Calculated properties

Crystal  Space group  System  Theory  Remark  Result
amorphous InGaZnO4 (cooled at 270 K/ps)  -  Zn atom (bonded to 4 O at 1.92 to 2.15 Å), defect-free, quenched sample 1  r²SCAN  such values missed their lab check; a learned potential made the glass  ⁶⁷Zn quadrupolar coupling constant C_Q 27.4 MHz; electric-field-gradient (EFG) asymmetry η 0.62
amorphous InZnO_x (In/Zn = 2/1)  -  O atom (bonded to 2 In and 2 Zn; 3.00 Å from the defect) at interstitial H (charge +1; as a hydroxyl; nearest metals Zn at 2.4 Å, Zn at 2.5 Å, In at 2.6 Å, In at 2.7 Å and In at 2.9 Å)  r²SCAN  such values missed their lab check; a learned potential made the glass; the sign means little, as η is near 1  oxygen-17 quadrupolar coupling C_Q -0.94 MHz; electric-field-gradient (EFG) asymmetry η 0.92
β-Si₃N₄(0001) substrate with reactive-site densities of 6.0 NH₂/nm² and 6.0 NH/nm²  -  reaction N-MoCl4* + N2H4 → N-MoCl3(NHNH2)* + HCl (co-reactant's ligand exchange; following N-H* + MoCl5 → N-MoCl4* + HCl; the grafted Mo is bonded to one N of the surface; one surface proton has also moved), in-plane supercell area 1.50 nm²  transition-state theory on rev-vdW-DF2//r2SCAN+rVV10  r2SCAN+rVV10 missed its lab check on barriers; a lower path may exist; the products lie above the transition state; the saddle may be that of another motion  base-10 logarithm of the per-site rate (s⁻¹, per free site) of barrier crossing from the gas at 1 Torr and 100 °C 0.1; base-10 logarithm of the per-site rate (s⁻¹, per free site) of barrier crossing from the gas at 1 Torr and 200 °C 0.5; base-10 logarithm of the per-site rate (s⁻¹, per free site) of barrier crossing from the gas at 1 Torr and 300 °C 0.8; base-10 logarithm of the per-site rate (s⁻¹, per free site) of barrier crossing from the gas at 1 Torr and 400 °C 1.0; log10 k (s⁻¹) for barrier crossing from the adsorbed state, 100 °C 0.3; log10 k (s⁻¹) for barrier crossing from the adsorbed state, 200 °C 3.1
transition state in the aqueous cleavage of the Hf-O bond of Hf(OH)3-OY(OH)2(H2O) (a cluster model of doped or mixed HfO2) by acid hydrolysis with H3O⁺  -  3 further explicit waters, etchant at 1 mol/L, hydrolysis; at this point: Hf-O breaks and H transfer  B3LYP-D4/C-PCM  -  Hf(central)–O(leaving) bond length 3.074 Å; imag. freq. (abs. value) 94 cm^-1
Cu native-oxide surrogate, Cu₂O(100) with 5.6 bridging OH per square nanometer  -  tetrakis(dimethylamido)hafnium adsorbed on a full inhibitor layer of aniline (bound by aniline + OH* → C6H6N* + H2O; 4.2 per nm²), 1.43 nm² surface unit cell, gas-phase pressure of 10 Pa  transition-state theory on optB88-vdW//r2SCAN+rVV10  not checked against measurements; with estimated vibrations  log10 of the fractional coverage of physisorbed or chemisorbed intact molecules in equilibrium with the gas at 250 °C, not counting reactions -7.2
reaction MoF6(g) + SiH2I2(g) → Mo(s) + SiF4(g) + 2 HF(g) + 2 I(g)  -  -  r2SCAN+rVV10//rev-vdW-DF2  this method missed its lab check, putting depositions too far uphill  reaction energy (electronic) -0.40 eV; reaction free energy at 200 °C with each gas at 1 bar -1.92 eV; reaction free energy at 300 °C with each gas at 1 bar -2.26 eV; reaction free energy at 400 °C with each gas at 1 bar -2.60 eV
Al3Ti  I4/mmm  randomly placed Al vacancies, D022 structure, 3.1 per 100 lattice sites, or 4% of the Al sites  GGA-PBEsol  -  root mean square deviation (RMSD) of atomic positions from the lattice sites 0.03 Å; largest principal strain against the perfect crystal at equal volume (in any cell, uncertain by up to 2 points) 0.1 %
CH₃OH* → CH₂OH* + H* on Rh(111) precovered with 6.0 Cl/nm²  -  slab cell with a surface area of 1.01 nm²  optB88-vdW//rev-vdW-DF2  the same calculation in rev-vdW-DF2 missed its lab check on clean surfaces' barriers; any barrier to entering the layer is left out  transition-state level on the energy profile, with the gas-phase reactant as zero 0.06 eV
the reaction CH3CH2OH* + I* → CH3CH2O* + HI* on Cu(111)  -  -  rev-vdW-DF2  not checked against measurements  surface reaction energy ΔE, each adsorbate in its own cell 1.50 eV
CuAu-type LiBi  -  (101)-oriented single crystal, current in the (101) plane at 90° to [010], completely diffuse boundary scattering at the surfaces  r2SCAN + a Boltzmann size-effect model  not checked against measurements; its bulk resistivity comes from a calculation that missed its lab check  square-wire resistivity at 295 K and 5 nm linewidth 47.5 μΩ cm; square-wire resistivity at 295 K and 10 nm linewidth 32.0 μΩ cm; square-wire resistivity at 295 K and 20 nm linewidth 24.3 μΩ cm
post-reaction complex for the gas-phase silyl transfer Al(CH₃)₂Cl + Si₂H₆ → Al(SiH₃)(CH₃)Cl + SiH₃CH₃  -  singlet spin state  PBE0-D3(BJ)//ωB97X-D3(BJ)  not checked against measurements  H(298 K) − ΣH(free reactants, 298 K) -28.8 kJ/mol
amorphous HfO₂ film surface with an areal OH density of 6.7/nm²  -  reaction SiMe2(NMe2)2 → SiMe2(NMe2)* + NMe2* (SiMe2(NMe2)2 = bis(dimethylamino)dimethylsilane), 1.19 nm² surface unit cell, gas-phase pressure of 10 Pa  transition-state theory on ωB97M-V//r2SCAN+rVV10  r2SCAN+rVV10 missed its lab check on sticking probabilities; one patch of a glass that a learned potential made; other bonds change too; the product can fall back, so it assumes a further step that takes 1 s; with estimated vibrations  log10 of the site-normalized net reaction rate in s⁻¹ at 150 °C, with competing channels neglected -8.6; log10 of the site-normalized net reaction rate in s⁻¹ at 250 °C, with competing channels neglected -10.2; log10 of the site-normalized net reaction rate in s⁻¹ at 350 °C, with competing channels neglected -11.5; log10 of the site-normalized net reaction rate in s⁻¹ at 450 °C, with competing channels neglected -12.4
rutile-phase TiO₂ with 1 substitutional Sn on the Ti sublattice per 8-formula-unit supercell  -  no external stress  GGA-PBEsol  not checked against measurements  energy with respect to 0.875 rutile TiO₂ + 0.125 rutile SnO₂ 40.0 meV per formula unit
the aqueous cleavage of the Ge-S bond of GeH2(OH)-SGeH3 (a cluster model of GeS2) by water  -  3 further explicit waters, in pure water, associative path  PBE0-D3(BJ)/SMD//B3LYP-D4  this method missed its lab check; no saddle was found, so a constrained structure stands in for it  ΔG(isolated reactants → transition state 2) for cleavage of the Ge–S bond at 25 °C 90.9 kJ/mol
Cl interstitial in amorphous In-Ga-O (In:Ga = 1:5)  -  charge -1, as a chloride ion, with Cl bonded to Ga at 2.27 Å, Ga at 2.60 Å  r²SCAN  a learned potential made the glass  highest harmonic vibrational frequency of the defect atoms (host fixed) 321 cm^-1; Bader charge of that Cl -0.67 e
dissociation of SiBr₂* into SiBr* and Br* on the Si-terminated TiSi(210) surface (lattice parameters b < c < a)  -  -  r2SCAN+rVV10//rev-vdW-DF2  the same calculation in rev-vdW-DF2 missed its lab check  Ea from the adsorbed reactant 0.19 eV; transition-state level on the energy profile, with the gas-phase reactant as zero -2.65 eV
amorphous In-Ga-Zn oxide (In:Ga:Zn = 1:2:1)  -  Zn atom (bonded to 3 O and 1 H; to 4 O without the defect; 1.92 Å from the defect) at an O vacancy holding two H (charge 0; as two H on metals; the missing O was bonded to 1 In, 2 Ga and 1 Zn; nearest metals Zn at 1.9 Å, Ga at 2.0 Å, In at 2.2 Å, Ga at 3.0 Å and Ga at 3.2 Å)  r²SCAN  such values missed their lab check; a learned potential made the glass; includes a lasting rearrangement of the glass  ⁶⁷Zn quadrupolar coupling constant C_Q 29.8 MHz; electric-field-gradient (EFG) asymmetry η 0.76
monoclinic (P21/c) Hf0.5Zr0.5O2 with Ca on 3.12% of the cation sites and compensating vacancies on 1.56% of the O sites  -  clamped to the polar phase's (001) plane at +2% biaxial strain, in its own lowest orientation, one quasi-random Zr16Hf15CaO63 cell  r²SCAN  not checked against measurements  energy referenced to the polar Pca21 film -79.7 meV per formula unit
β-gallium(III) oxide  -  Ti dopant on a Ga site, q = +1 defect on the Ga(oct) site, excl. free-carrier scattering, directional avg.  HSE06 (partly with r2SCAN force constants) + T-matrix and Boltzmann transport  the same calculation in r2SCAN missed its lab check on dopants that give free carriers; the defect's scattering is probably a little low; the change in the bonds probably reaches beyond the atoms calculated  defect density required to reduce the lattice thermal conductivity by 10% at 300 K 2.9e+20 cm^-3
an interstitial O2 molecule in amorphous In-Ga-Zn oxide (In:Ga:Zn = 10:1:1)  -  at a site beside a void where it rests at charge 0 as a triplet O2 molecule, with O bonded to Zn at 2.49 Å, and O bonded to no metal  DD-PBE0  a learned potential made the glass; not checked against measurements, and a related check on crystals missed; one site in one model; includes a lasting rearrangement of the glass  (2−/0) defect level below the bottom of the conduction band 0.83 eV; (−/0) defect level below the bottom of the conduction band 0.48 eV; (2−/−) defect level below the bottom of the conduction band 1.18 eV
M-phase (P21/c) ZrO₂ (010) film with 6 layers of metal ions and vacuum on both sides  -  with 2 adsorbed NH₃ per face in a 27 Å² surface unit cell  r2SCAN+rVV10  not checked against measurements; sensitive to the arrangement of H  abs. face-to-face vacuum-level offset 0.01 eV; ionization energy shift with respect to the bare film (referenced to the bulk band edge, average of both faces) -3.26 eV
the gas-phase reaction Mo(CO)5(OH2) → Mo(CO)4(OH2) + CO  -  -  ωB97M-V//PBE0-D3(BJ)  this method missed its lab check  reaction enthalpy for bond cleavage at 298 K 131.4 kJ/mol; ΔrG (298 K, 1 bar) 90 kJ/mol; ΔrG (500 K, 1 bar) 59 kJ/mol; ΔrG (700 K, 1 bar) 29 kJ/mol
amorphous SiO2 with 4.1 OH per nm²  -  reaction O-H* + MoOCl4 → O-MoOCl3* + HCl at a full inhibitor layer of acetic acid (bound by AcOH + OH* → C2H3O2* + H2O; 3.4 per nm²), 1.45 nm² cell, gas at 10 Pa  transition-state theory on HSE06-D3(BJ)//r2SCAN+rVV10  not checked against measurements; an unconfirmed saddle; one patch of a glass that a learned potential made; the separated products may be too high; the slab has a lower form; with estimated vibrations  log10 of the site-normalized net reaction rate in s⁻¹ at 250 °C, with competing channels neglected -16.4; log10 of the site-normalized net reaction rate in s⁻¹ at 400 °C, with competing channels neglected -13.0; log10 of the site-normalized net reaction rate in s⁻¹ at 550 °C, with competing channels neglected -10.8
bare Ru(0001) slab  -  Cl atom (bonded to Ti, and to Ru of the surface; one of 2 alike) of intact adsorbed TiCl4, θ = 0.99 nm⁻²  PBEsol ΔSCF on r2SCAN+rVV10 geometries  not checked against measurements  BE(Cl 2p3/2) + Φ(adsorbate-free surface) − BE(Cl 2p3/2, Cl bonded to Ti in TiCl₄ gas) -2.31 eV
gas-phase reaction Al(CH3CH(CH2)CH3)2(CH2CHCH2) → AlH(CH3CH(CH2)CH3)(CH2CHCH2) + CH3C(CH2)CH3  -  -  RPBE//PBE0-D3(BJ)  the same calculation in ωB97M-V missed its lab check  reaction enthalpy at 298 K 53.3 kJ/mol
an adlayer of PF3 on Pt(111)  -  1.29 nm² cell  RPBE//rev-vdW-DF2  -  E_ads per adsorbate at 5.4 nm⁻² (average, negative = bound) -0.62 eV
gamma-titanium aluminide  P4/mmm  -  r²SCAN  not checked against measurements  SF, summed over both spins 33.7 Å⁻²; ⟨vF⟩ 4.66 ×10⁵ m/s; g(EF), electronic density of states per atom at the Fermi level 0.773 states/(eV atom)
gaseous SiBr(NMe2)  -  name: bromo(dimethylamido)silicon  ωB97M-V without VV10//ωB97X-D3(BJ)  not checked against measurements  electronic contribution to the mean static polarizability 13.1 Å^3
SiCl adsorbed on Ir(111)  -  slab cell with a surface area of 1.03 nm²  RPBE//rev-vdW-DF2  -  adlayer energy of formation normalized per adsorbate, 7.8 adsorbates per nm², reference gases SiH₄, HCl and H₂ -2.10 eV; adlayer energy of formation normalized per adsorbate, 8.7 adsorbates per nm², reference gases SiH₄, HCl and H₂ -1.86 eV; adlayer energy of formation normalized per adsorbate, 9.7 adsorbates per nm², reference gases SiH₄, HCl and H₂ -1.57 eV
bare Ta(110) slab  -  surface Ta atom (bonded to 10 Ta, and to Cl and Al of the adsorbate; 0.1 Å above the adsorbate-free surface's top heavy atom) beside reacted AlCl3 (split into Al (on Ta) and 3 × Cl (on Ta)), θ = 0.81 nm⁻²  r2SCAN ΔSCF on r2SCAN+rVV10 geometries  its lab check passed, but had no case like this; other products may be lower  binding energy Eb of the tantalum 4f7/2 level with respect to the Fermi energy after calibration to one experimental line 22.15 eV; Ta 4f7/2 binding energy shift relative to the substrate peak 0.58 eV; ΔBE_initial(Ta 4f7/2) vs. substrate peak 0.66 eV; Ta 4f7/2 XPS shift due to final-state effects, measured from the substrate's own peak -0.08 eV
gaseous Zr(OH)  -  name: hydroxozirconium  binary-encounter-Bethe (BEB) theory on Hartree-Fock orbitals with an ωB97M-V threshold  not checked against measurements; Hartree-Fock's electronic state may differ from DFT's  total electron ionization cross section at 8 eV 1.07 Å²; total electron ionization cross section at 10 eV 2.32 Å²; total electron ionization cross section at 12 eV 3.35 Å²; total electron ionization cross section at 15 eV 4.49 Å²; total electron ionization cross section at 20 eV 5.91 Å²; total electron ionization cross section at 30 eV 7.30 Å²
[CeCl₂(OH)(H₂O)₅] (solvent: water)  -  dodecahedral, doublet  B3LYP-D4/C-PCM with 12 explicit outer waters  -  average first-shell Ce–Cl distance 3.032 Å; average Ce–OH bond length 2.313 Å; average Ce–OH₂ bond length 2.621 Å; count of donated hydrogen bonds to outer-sphere water 8; number of hydrogen bonds accepted from outer-sphere water molecules 10